First-principles data

Compound; System; Method; Remark; Kinetic energy of the slab (at 1 fs) [eV]; Kinetic energy of the slab (at 6 fs) [eV]; Kinetic energy of the slab (at 11 fs) [eV]; Kinetic energy of the slab (at 16.3 fs) [eV]; Kinetic energy of the slab (at 18.5 fs) [eV]; Kinetic energy of the slab (at 22.2 fs) [eV]
fluorinated monoclinic HfO2(-111), with 18.3 F per nm²; one impact of a neutral 35 eV Ar atom, incident along the normal, on a line that passes 1.14 Å from F 1.0 Å above the top and 1.30 Å from Hf 0.5 Å below the top, slab at 0 K, depths below the host's highest atom, negative above it; r2SCAN molecular dynamics; one trajectory, not a mean; 0.00; 0.00; 0.03; 1.10; 2.98; 6.84